First-principles data

Crystal  Theory  VBO (AlAs − Cu2CdGeSe4) [eV]  CBO (AlAs − Cu2CdGeSe4) [eV]
F-43m AlAs(110) on I-42m Cu2CdGeSe4(001), fit 2  r2SCAN+rVV10 with HSE06 band edges  -0.549  0.604